First-principles data

| Formula | Space group | Method | Result |
|---|---|---|---|
| InIr4Sr2Sb3 | No. 115 | r²SCAN | interband ε2 (0.5 eV) 65; interband ε2 (0.75 eV) 48; interband ε2 (1 eV) 32; interband ε2 (1.25 eV) 24; interband ε2 (1.5 eV) 20; interband ε2 (2 eV) 13 |
| BaAsN | No. 12 | r²SCAN+rVV10 | interband ε2 (3 eV) 3.8; interband ε2 (5 eV) 4.4 |
| Sn9MgY2 | No. 123 | r²SCAN | interband ε2 (3 eV) 12; interband ε2 (5 eV) 4.4 |
| Ga3Co4Sc | No. 123 | r²SCAN | interband ε2 (3 eV) 13; interband ε2 (5 eV) 12 |
| Pd6Ag5Bi | Cmmm | r²SCAN | interband ε2 (0.5 eV) 76; interband ε2 (0.75 eV) 52; interband ε2 (1 eV) 36; interband ε2 (1.25 eV) 26; interband ε2 (1.5 eV) 22; interband ε2 (2 eV) 18 |
| AuY3C2 | No. 194 | r²SCAN | interband ε2 (0.5 eV) 2.8; interband ε2 (0.75 eV) 4.8; interband ε2 (1 eV) 7.1; interband ε2 (1.25 eV) 11; interband ε2 (1.5 eV) 23; interband ε2 (2 eV) 32 |
| AuAgCs2Cl6 | No. 225 | r²SCAN+rVV10 | interband ε2 (0.5 eV) 17; interband ε2 (0.75 eV) 3.8; interband ε2 (1 eV) 1.1; interband ε2 (1.25 eV) 2.6; interband ε2 (1.5 eV) 2.0; interband ε2 (2 eV) 1.4 |
| L12 AlPt3 | - | r²SCAN | interband ε2 (0.5 eV) 10; interband ε2 (0.75 eV) 17; interband ε2 (1 eV) 21; interband ε2 (1.25 eV) 26; interband ε2 (1.5 eV) 23; interband ε2 (2 eV) 39 |